Calculations on a Pca2_1 Hf0.5Zr0.5O2 (011) slab in vacuum (12 cation layers) (polarization along the c axis, alternating Hf/Zr layers, OH⁻ added to the positive side and H⁺ to the negative side, 1 of each per 37 Å² surface cell) with r2SCAN+rVV10 (remark: not checked against measurements) yield a ratio of mid-film to bulk polar displacement along the bulk polar direction of 104 %, a modulus of the in-plane polar displacement uIP (cations relative to anions, slab centre) of 0.204 Å and a cation off-centering with respect to the anion sublattice in the middle of the film, toward the positive face of 0.219 Å.
With r2SCAN+rVV10, we obtain for a Pca2_1 ZrO2 (010) slab in vacuum (8 cation layers) (polar along c, each face carrying 2 H2O per 27 Å² surface cell) (remark: not checked against measurements) a ratio of mid-film to bulk polar displacement along the bulk polar direction of 105 %, a modulus of the in-plane polar displacement uIP (cations relative to anions, slab centre) of 0.305 Å and an abs. OOP polar displacement, cations vs. anions, film center of 0.000 Å.